Calculated properties

compound  space group  functional  v_t (polycrystal) [km/s]  Debye temperature Θ_D from the average sound velocity [K]
Mg2B2C  C2/m, #12  HSEsol  3.324  473.7
Na2K3Br5  C2/m, #12  PBEsol  1.750  184.0
W2CSi  Pmm2, #25  HSE06  3.029  429.2
MgCdO2  Pmmn  r2SCAN  3.541  523.8
Na3EuBi2S6  C2/m, #12  PET-OMat-S (machine-learned potential)  2.211  252.0
MgHgZnSe3  Pmm2, #25  PBEsol  1.774  201.4
Mg2Sn2GeO8  C2, #5  SevenNet-l3i5 (machine-learned potential)  3.168  458.7
ScIn2N3  Imm2, #44  PBEsol  2.800  380.4
Cs2CaCd2Te4  C2/m  PBEsol  1.530  152.2
hafnium monosilicide  Cmcm, #63  r2SCAN  3.137  404.4
Ga3AlSbAs3  Amm2, #38  PBEsol  2.769  316.7
Sn2Ge4SiC  Fmm2, #42  SevenNet-l3i5 (machine-learned potential)  2.081  245.7
Cd4SnSiO8  P2/m, #10  HISS  2.831  418.9
SrMg3Ge2  Pn-3m  PET-OMAD-S (machine-learned potential)  2.372  266.9
Ag3AuAl  Cm  PET-OMAD-S (machine-learned potential)  1.312  174.8
MnFeCo2Ni6  Pm, #6  SevenNet-l3i5 (machine-learned potential)  3.231  488.6